Calculated properties

According to r²SCAN molecular dynamics, the recoil ejection of Cl from the surface of amorphous HfO2 (6.7 OH per nm²) after substitution of Cl for OH at 5.0 per nm² (kick along the outward normal to the Cl atom, which has 3 Cl-Hf bonds to the surface and lies 2.01 Å below the highest atom, 1.19 nm² cell at 0 K, one trajectory after a recoil of 7.69 eV) (remark: the fragment may still share charge with the slab where its flight was stopped; a learned potential made the glass) has a force pulling the Cl atom back toward the surface at 8.38 fs of 2.20 eV/Å, a force pulling the Cl atom back toward the surface at 17.32 fs of 2.48 eV/Å, a force pulling the Cl atom back toward the surface at 26.32 fs of 2.14 eV/Å, a force pulling the Cl atom back toward the surface at 36.82 fs of 1.58 eV/Å, a force pulling the Cl atom back toward the surface at 48.82 fs of 1.10 eV/Å and a force pulling the Cl atom back toward the surface at 62.32 fs of 0.80 eV/Å.